Within r2SCAN+D3(BJ), N incorporated on the O sublattice (N_O) (3-fold site) in ScHO₂ [Cmc2₁, no. 36] (with 6.25% nitrogen) (remark: doubtful: the cells may differ in a second way, such as a distortion that only some of them made, so their differences needn't come from the stated change) is found to have a mean distance from the doped site to its nearest neighbour of 1.042 Å and a change in volume per atom of 0.721 %.

Within r2SCAN, P substituting for O in KBe2BO3F2 [R32] (1 in 12) is found to have a mean distance from the doped site to its nearest neighbour of 1.862 Å and a change in volume per atom of 9.227 %.